Crystal	Symmetry	System	Functional	Result
barium copper scandium oxide (Ba₂CuScO₄)	No. 123	temperature: 300, carriers: holes, doping: 19	AMSET, without screening, in r²SCAN+U with spin-orbit coupling	AMSET hole drift mobility at T = 300 K 7 cm²/(V s); Seebeck coefficient calculated with AMSET at 300 K and a hole concentration of 10¹⁹ cm⁻³ 328 μV K⁻¹; p-type PF_max (AMSET, 300 K) 3.7 μW/(cm K²)
orthorhombic MgGeN2	Pna21	-	AMSET without the carriers' screening of phonons (r²SCAN's bands fitted to HSE06's, with spin-orbit coupling)	AMSET hole drift mobility at T = 300 K 63 cm²/(V s); p-type PF_max (AMSET, 300 K) 4.9 μW/(cm K²); Seebeck coefficient calculated with AMSET at 300 K and a hole concentration of 10¹⁹ cm⁻³ 313 μV K⁻¹; p-type zT_max at 300 K for an assumed κ_lat 0.14; AMSET-calculated p-type mobility at 300 K along the axis with the second-highest mobility 26 cm²/(V s); 1/τ_POP (holes, pure crystal, 300 K) 15.2 per ps
karrooite (magnesium dititanate)	-	temperature: 300, carriers: holes, doping: 19	AMSET, without screening, in r²SCAN+U with spin-orbit coupling	AMSET hole drift mobility at T = 300 K 23 cm²/(V s); Seebeck coefficient calculated with AMSET at 300 K and a hole concentration of 10¹⁹ cm⁻³ 439 μV K⁻¹; p-type PF_max (AMSET, 300 K) 16.8 μW/(cm K²)
corundum-type indium(III) sulfide	-	temperature: 300, bands: hse06, carriers: holes, doping: 19	AMSET without the carriers' screening of phonons (r²SCAN's bands fitted to HSE06's, with spin-orbit coupling)	AMSET hole drift mobility at T = 300 K 23 cm²/(V s); AMSET-calculated p-type mobility at 300 K along the axis with the second-highest mobility 25 cm²/(V s); POP share of the total hole scattering rate at 300 K (pure crystal) 99 %; 1/τ_POP (holes, pure crystal, 300 K) 87.3 per ps; hole mobility at p = 10¹⁹ cm⁻³ and 300 K (AMSET) 18 cm²/(V s); AMSET electrical conductivity at 300 K for a hole concentration of 10¹⁹ cm⁻³ 28 S/cm
cadmium beryllium sulfide (CdBeS₂)	No. 33	-	AMSET without the carriers' screening of phonons (r²SCAN's bands fitted to HSE06's, with spin-orbit coupling)	AMSET hole drift mobility at T = 300 K 21 cm²/(V s); p-type PF_max (AMSET, 300 K) 4.1 μW/(cm K²); Seebeck coefficient calculated with AMSET at 300 K and a hole concentration of 10¹⁹ cm⁻³ 301 μV K⁻¹; p-type zT_max at 300 K for an assumed κ_lat 0.10; AMSET-calculated p-type mobility at 300 K along the axis with the second-highest mobility 17 cm²/(V s); 1/τ_POP (holes, pure crystal, 300 K) 77.3 per ps
Ag2MgGeSe4	I-4	-	AMSET without the carriers' screening of phonons (r²SCAN's bands fitted to HSE06's, with spin-orbit coupling)	AMSET hole drift mobility at T = 300 K 28 cm²/(V s); p-type PF_max (AMSET, 300 K) 4.7 μW/(cm K²); Seebeck coefficient calculated with AMSET at 300 K and a hole concentration of 10¹⁹ cm⁻³ 288 μV K⁻¹; p-type zT_max at 300 K for an assumed κ_lat 0.11; AMSET-calculated p-type mobility at 300 K along the axis with the second-highest mobility 21 cm²/(V s); 1/τ_POP (holes, pure crystal, 300 K) 66.6 per ps